{"formula": "HfZrGeSiO8", "sg": "I-4, No. 82", "xc": "GGA-PBE", "mean electron effective mass [m_e]": 1.52}